Computed values

crystal; space group; theory; remark; result; experimental value
sodium lutetium manganese fluoride NaLu3MnF12; #143; r²SCAN; the magnetic order is undecided; "largest atomic magnetic moment 4.39 μB; magnetic polarization J 0.29 T; energetic preference for ferromagnetism over the lowest-lying alternative ordering 0.0 meV per magnetic atom"; -
thallium molybdenum oxide TlMoO4; #88; HSEsol; -; average volume per atom 13.4 A^3/atom; -
CrAt3; #163; r2SCAN+rVV10; -; ΔEf -0.41 eV per atom; -
potassium bismuth manganese oxide KBiMn2O6; #46; PBE; -; ΔEf -1.43 eV per atom; -
lithium molybdenum nitride LiMoN2; #160; r²SCAN; the magnetic order is undecided; magnetization M 0.07 μB/atom; -
LiNi4ZnGe2; P4/mmm; r²SCAN; -; ΔEf -0.27 eV per atom; -
calcium carbide Ca2C3; #12; r2SCAN+rVV10; -; ΔEf -0.30 eV per atom; -
manganese vanadium oxide MnV2O6; #122; r2SCAN+U; -; ΔEf -2.27 eV per atom; MnV2O6 (C2/m): formation enthalpy = -477.9 kcal/mol, or -2.303 eV/atom (298 K, calorimetry)